Computed values

Within rev-vdW-DF2, NbCdI4 (C2/m) (+2.25% shear strain between [001] and [010]) is found to have a density of states within about 0.2 eV of the Fermi level of 0.711 states/eV per atom, an energy relative to the unstrained cell of 0.913 meV/atom and a shear stress of 0.387 GPa.

Cu1 Hf1 Ru2 (P4/mmm, tetragonal) (at a pressure of 12 GPa) was studied in DFT-r2SCAN, where its density of states within about 0.2 eV of the Fermi level equals 0.996 states/eV per atom.

Co3 Ga2 Ir1 Mn2 (P-4m2, tetragonal) was studied in DFT-PBEsol, where its density of states within about 0.2 eV of the Fermi level equals 0.530 states/eV per atom, its spin polarisation near the Fermi level equals 79.84 % and its largest spin moment on one atom equals 2.712 μB.

Ga1 Ni1 Pd6 (P4/mmm, tetragonal) was studied in DFT-PBEsol, where its density of states within about 0.2 eV of the Fermi level equals 1.446 states/eV per atom.

Nb1 Ru4 V1 Zn2 (P4/mmm, tetragonal) (uniaxial [110] strain of +1%, laterally clamped) was studied in DFT-PBEsol, where its density of states within about 0.2 eV of the Fermi level equals 0.644 states/eV per atom, its energy relative to the unstrained cell equals 1.505 meV/atom and its uniaxial stress, positive in tension equals 3.983 GPa.

HfV2C2 (Immm) was studied in r2SCAN-L, where its density of states within about 0.2 eV of the Fermi level equals 0.357 states/eV per atom.

Within DFT-PBEsol, Fe1 Ga1 Ti2 (F-43m, cubic) (constrained to the Mn₂FeGa lattice) (remark: doubtful) is found to have a density of states within about 0.2 eV of the Fermi level of 1.316 states/eV per atom, a largest spin moment on one atom of 0.000 μB and a spin polarisation near the Fermi level of 59.27 %.

Within DFT (LDA), Ge3 Nb2 Zr2 (C2/m, monoclinic) (+0.75% (001) biaxial strain) is found to have a density of states within about 0.2 eV of the Fermi level of 0.447 states/eV per atom.

Within DFT-PBEsol, Co5 Cu1 (P2/m, monoclinic) (-3% (010) biaxial strain) is found to have a density of states within about 0.2 eV of the Fermi level of 1.019 states/eV per atom, a spin polarisation near the Fermi level of -66.99 %, a largest spin moment on one atom of 1.556 μB and a mean in-plane stress, positive in tension of -13.84 GPa.

Within optPBE-vdW, FeB₂ (iron diboride) (Pmmn, orthorhombic) is found to have a density of states within about 0.2 eV of the Fermi level of 0.315 states/eV per atom.

Zr2VCu3 (P4/mmm) was studied in DFT (LDA), where its density of states within about 0.2 eV of the Fermi level equals 1.127 states/eV per atom.

Co1 Ge3 Ni4 Y2 (P-4m2, tetragonal) was studied in PBEsol+SOC, where its density of states within about 0.2 eV of the Fermi level equals 0.852 states/eV per atom, its largest spin moment on one atom equals 1.559 μB and its largest orbital moment on one atom, in size equals 0.118 μB.